near-interface Si dangling bond with one Ge and two Si back-bonds at SiO₂-covered Si₀.₅Ge₀.₅(001) strained to Si, 0.8 Å into the Si0.5Ge0.5 from interface 2, total charge 0, reaction: Si• + NH3 → Si-NH2 + H / r2SCAN + harmonic transition-state theory (remark: one path at one site in one model; the bonds that change differ from those named; the released atom ends up bonded, not free; only H's modes are counted; no tunnelling; not checked against measurements) / kH/kD for the forward reaction at 125 °C 6.2 / kH/kD for the forward reaction at 400 °C 2.9 / H/D KIE for the reverse step at 125 °C 2.4 / H/D KIE for the reverse step at 400 °C 1.8
V_O defect in the vicinity of the interface between Al₂O₃ and the As-terminated (001) surface of GaAs, 1.8 Å into the amorphous Al2O3 from interface 1, the upper As-terminated (001) face of GaAs against Al2O3, total charge +2, reaction: H in the O vacancy + H on a nearby anion → the vacancy + H2 / r2SCAN + harmonic transition-state theory (remark: one path at one site in one model; a carrier stays in the bands, so the reacting atoms have another charge; a lower spin state wasn't relaxed; only H's modes are counted, with one too many at the saddle; no tunnelling; not checked against measurements) / kH/kD for the forward reaction at 125 °C 1.2 / kH/kD for the forward reaction at 400 °C 1.1 / H/D KIE for the reverse step at 125 °C 0.8 / H/D KIE for the reverse step at 400 °C 1.0
Ge dangling bond bonded to two O atoms and one Ge atom near the interface between GeO₂ and Ge(001) in model 2, 1.1 Å into the amorphous GeO2 from interface 1, total charge 0, reaction: Ge• + NH3 → Ge-NH2 + H / r2SCAN + harmonic transition-state theory (remark: one path at one site in one model; the bonds that change differ from those named; the released atom ends up bonded, not free; a carrier stays in the bands, so the reacting atoms have another charge; only H's modes are counted; no tunnelling; not checked against measurements) / kH/kD for the forward reaction at 125 °C 4.0 / kH/kD for the forward reaction at 400 °C 2.4 / H/D KIE for the reverse step at 125 °C 3.1 / H/D KIE for the reverse step at 400 °C 2.1
unbroken Si-O bond near the HfO₂/SiO₂/Si₀.₇₅Ge₀.₂₅(001) interface (Si₀.₇₅Ge₀.₂₅ strained to Si), 1.7 Å into the amorphous SiO2 from interface 1, the upper (001) face of Si0.75Ge0.25 against SiO2, total charge 0, reaction: among the atoms of Si-O + H2O, a step that breaks Hf-O and O-H and forms O-H and Si-O / r2SCAN + harmonic transition-state theory (remark: one path at one site in one model; a more direct path may be much lower; an end point may not be fully relaxed; only H's modes are counted, with one too many at the saddle; no tunnelling; not checked against measurements) / kH/kD for the forward reaction at 125 °C 2.0 / kH/kD for the forward reaction at 400 °C 1.5 / H/D KIE for the reverse step at 125 °C 1.5 / H/D KIE for the reverse step at 400 °C 1.2